## GaSeF (P21/m)
SevenNet-0+D3(BJ) (machine-learned potential) results
modulus of rigidity (Hill average): 10.00 GPa
Young's modulus (Voigt–Reuss–Hill average): 25.38 GPa
Poisson's ratio (Voigt–Reuss–Hill average): 0.269

## Y₃LuNi₄Sb₄ (P4̄3m, #215)
DFT (PBEsol) results
modulus of rigidity (Hill average): 63.72 GPa
Young's modulus (Voigt–Reuss–Hill average): 158.5 GPa
highest phonon frequency at q = 0 for the cell used in the calculation: 212.0 1/cm
mixing energy relative to YNiSb and LuNiSb in the F4̄3m structure: 1.835 meV/atom
Poisson's ratio (Voigt–Reuss–Hill average): 0.243
speed of sound (longitudinal, polycrystalline): 4.870 km s⁻¹

## Ba₄ZnAu (P4/mmm, #123)
MACE-MPA-0 (machine-learned potential) results
modulus of rigidity (Hill average): 7.99 GPa
Young's modulus (Voigt–Reuss–Hill average): 21.34 GPa
single-crystal elastic constant C11: 30.97 GPa
single-crystal elastic constant C12: 22.73 GPa
single-crystal elastic constant C13: 11.13 GPa
single-crystal elastic constant C33: 43.63 GPa

## Mg₃ZnSe₃Te (Cm, #8)
DFT (PBEsol) results
modulus of rigidity (Hill average): 15.29 GPa
Young's modulus (Voigt–Reuss–Hill average): 41.36 GPa
highest phonon frequency at q = 0 for the cell used in the calculation: 308.7 1/cm
mixing energy relative to Zn₄Se₃Te and Mg₄Se₃Te in the Cm structure: 10.33 meV/atom
Poisson's ratio (Voigt–Reuss–Hill average): 0.353
speed of sound (longitudinal, polycrystalline): 4.151 km s⁻¹

## barium digermanate (P1̄, #2)
rigid-ion Morse (force field) results
modulus of rigidity (Hill average): 61.99 GPa
Young's modulus (Voigt–Reuss–Hill average): 154.1 GPa
highest phonon frequency at q = 0 for the cell used in the calculation: 886.8 1/cm
Poisson's ratio (Voigt–Reuss–Hill average): 0.243
speed of sound (longitudinal, polycrystalline): 5.501 km s⁻¹
transverse sound velocity vt of the polycrystalline aggregate: 3.204 km s⁻¹

## Y₆Al₂N (Fm3̄m, #225)
PET-OMAD-S (machine-learned potential) results
modulus of rigidity (Hill average): 41.65 GPa
Young's modulus (Voigt–Reuss–Hill average): 102.4 GPa
single-crystal elastic constant C11: 106.2 GPa
single-crystal elastic constant C12: 41.69 GPa
single-crystal elastic constant C44: 49.44 GPa
Poisson's ratio (Voigt–Reuss–Hill average): 0.230

## Ta₂MnFeRu₄ (I4/mmm, #139)
PET-OMat-S (machine-learned potential) results
modulus of rigidity (Hill average): 97.65 GPa
Young's modulus (Voigt–Reuss–Hill average): 258.0 GPa
highest phonon frequency at q = 0 for the cell used in the calculation: 247.7 1/cm
Poisson's ratio (Voigt–Reuss–Hill average): 0.321
speed of sound (longitudinal, polycrystalline): 5.475 km s⁻¹
transverse sound velocity vt of the polycrystalline aggregate: 2.811 km s⁻¹

## Cs₃F₂Cl (P3̄m1, #164)
DFT (PBEsol) results
modulus of rigidity (Hill average): 9.10 GPa
Young's modulus (Voigt–Reuss–Hill average): 23.89 GPa
single-crystal elastic constant C11: 31.03 GPa
single-crystal elastic constant C12: 14.32 GPa
single-crystal elastic constant C13: 17.20 GPa

## HfRuIBr₅ (Cm, #8)
PET-MAD-S 1.6+D3(BJ) (machine-learned potential) results
modulus of rigidity (Hill average): 10.86 GPa
Young's modulus (Voigt–Reuss–Hill average): 26.81 GPa
highest phonon frequency at q = 0 for the cell used in the calculation: 232.0 1/cm
Poisson's ratio (Voigt–Reuss–Hill average): 0.235

## Zn₂SnSiAsP₃ (P1, #1)
MACE-MPA-0 (machine-learned potential) results
modulus of rigidity (Hill average): 34.03 GPa
Young's modulus (Voigt–Reuss–Hill average): 88.38 GPa
highest phonon frequency at q = 0 for the cell used in the calculation: 418.8 1/cm
mixing energy relative to Zn₂SnSiAs₄ and Zn₂SnSiP₄ in the I4̄ structure: 1.560 meV/atom
Poisson's ratio (Voigt–Reuss–Hill average): 0.298
speed of sound (longitudinal, polycrystalline): 5.321 km s⁻¹

## Mg₃ZnSn₂O₈ (R3̄m, #166)
DFT (PBEsol) results
modulus of rigidity (Hill average): 61.44 GPa
Young's modulus (Voigt–Reuss–Hill average): 162.7 GPa
single-crystal elastic constant C11: 256.9 GPa
single-crystal elastic constant C12: 111.5 GPa
single-crystal elastic constant C13: 94.14 GPa

## ZnSc2Zr (P4/mmm)
PET-MAD-S 1.6 (machine-learned potential) results
modulus of rigidity (Hill average): 34.87 GPa
Young's modulus (Voigt–Reuss–Hill average): 88.83 GPa
single-crystal elastic constant C11: 109.1 GPa
single-crystal elastic constant C12: 43.14 GPa
single-crystal elastic constant C13: 48.94 GPa
single-crystal elastic constant C33: 89.59 GPa